First-principles data

cyclo[CCHCHCHCH] adsorbed on Ru(10-11) by rev-vdW-DF2 -> shortest C–Ru bond length between adsorbate and surface 2.07 angstrom, maximum C–C bond distance in the adsorbate 1.49 angstrom, longest intra-adsorbate C-H bond length 1.12 angstrom